DFT results

Compound & Method & Remark & Result \\
\hline
Σ13 (111) twist grain boundary in fcc Al & r²SCAN & this method missed its lab check & grain boundary formation energy 0.318 J m-2; Vxs/A 0.18 angstrom \\
Σ9 (114)[1-10] symmetric tilt grain boundary in bcc Mo & PBEsol & the same calculation in r2SCAN missed its lab check & σGB (grain boundary energy) 2.046 J m-2 \\
Σ31 (651)[-111] symmetric tilt grain boundary in CsCl-type RuAl & RPBE & not checked against measurements & σGB (grain boundary energy) 1.399 J m-2 \\
Σ31 (651)[-111] symmetric tilt grain boundary in bcc W & RPBE & the same calculation in r2SCAN missed its lab check & σGB (grain boundary energy) 2.110 J m-2 \\
Σ3 (111)[1-10] symmetric tilt grain boundary in bcc Nb & PBEsol & the same calculation in r2SCAN missed its lab check; a lower structure of the clean boundary exists & σGB (grain boundary energy) 1.437 J m-2 \\
C11b MoSi2 (9 2 -1)/(-4 3 -19) 88° asymmetric grain boundary & PBEsol & not checked against measurements & grain boundary formation energy 2.24 J m-2 \\
Σ9 (221)[1-10] STGB in fcc Cu & PBEsol & the same calculation in r2SCAN missed its lab check & σGB (grain boundary energy) 0.931 J m-2 \\
[1-100]-tilt (22-41) symmetric grain boundary in hexagonal close-packed rhenium & PBEsol & the same calculation in r2SCAN missed its lab check; a lower structure may exist & σGB (grain boundary energy) 1.773 J m-2 \\
the Σ3 (111)[1-10] symmetric tilt grain boundary in rock-salt MgO & r²SCAN & not checked against measurements & σGB (grain boundary energy) 0.692 J m-2; boundary excess volume Vxs per unit area 0.12 angstrom \\
Σ83 (119)[1-10] symmetric tilt grain boundary in rock-salt TaC & r²SCAN & not checked against measurements & σGB (grain boundary energy) 2.034 J m-2; boundary excess volume Vxs per unit area 0.53 angstrom \\
Σ11 (995)/(-3 -3 13)[1-10] asymmetric tilt grain boundary in diamond-cubic Si & r²SCAN & not checked against measurements & σGB (grain boundary energy) 0.774 J m-2; boundary excess volume Vxs per unit area 0.07 angstrom \\
Σ37 (743)[-111] symmetric tilt grain boundary in fcc Rh & r²SCAN & this method missed its lab check & grain boundary formation energy 1.375 J m-2; Vxs/A 0.26 angstrom \\